DFT results

RhSi (space group Pnma), one Cl atom captured by the Rh monovacancy, Cl next to 4 Si and 1 Rh by DFT (r2SCAN) => minimum Cl-Si distance 2.24 Å, minimum Cl-Rh distance 2.34 Å, d(Cl–V_Rh) with the vacancy at the nearest ideal Rh site 0.76 Å